First-principles data

Within PBEsol on HSE06 geometries, the Ag_Si defect in 3C-SiC (3C host, spin-1/2 center in the -2 charge state, symmetry close to C_3v) (remark: a mean over unlike nuclei or directions) is found to have a net spin on all the Ag atoms of 0.17 electrons, a net spin on all the C atoms of 0.74 electrons and a net spin on all the Si atoms of 0.09 electrons.